First-principles data

K2PbBr6 [I4/m] / HSEsol / onset of strong absorption (10 per μm) 2.150 eV / reflectance at 589 nm 19.46 % / refractive index at 589 nm 2.502 / extinction coefficient at 589 nm 0.403 / refractive index at 193 nm 2.278 / extinction coefficient at 193 nm 0.065
CuPt [Cmmm] / r²SCAN / volume 13.5 Å³/atom
ordered Cd0.75Hg0.25S [R-3m] / HSE / calculated band gap 0.50 eV
OsLa2LiO6 [P2_1/c] / GGA-PBEsol / volume 12.3 Å³/atom